Calculated properties

## aluminum indium gallium nitride (AlIn₂GaN₄) (Pm, monoclinic)
revPBE results
mixing energy relative to In₃GaN₄ and Al₃GaN₄ in the Pm structure: 67.47 meV atom⁻¹